First-principles data

Cd5S2Se2Te in R3m | AK13 | electron effective mass m*: 0.23 m₀
Ge3Si11 in R3m | PBEsol | electron effective mass m*: 0.26 m₀
TlKS2 in P-6m2 | PBEsol | electron effective mass m*: 0.33 m₀
Mg2Rb2PSb in P4mm | r2SCAN | electron effective mass m*: 0.21 m₀
Zn3Mg2S2Se3 in R3m | PBEsol | electron effective mass m*: 0.15 m₀
InGaAl3Sb5 in Imm2 | TM | electron effective mass m*: 0.11 m₀
Be2Na2AsP in Imma | r2SCAN-L | electron effective mass m*: 0.53 m₀
Li2TaNbSe6 in R3 | SCAN+rVV10 (remark: doubtful: the cell isn't fully relaxed) | electron effective mass m*: 0.54 m₀
ZrCa2O4 in Pbam | PBEsol | electron effective mass m*: 0.91 m₀
AlK2H5 in P4/mmm | PBEsol | electron effective mass m*: 0.47 m₀
PbAg2Se2 in P-3m1 | r2SCAN | electron effective mass m*: 0.15 m₀
CdZn3RhSc in R3m | AM05 | electron effective mass m*: 1.18 m₀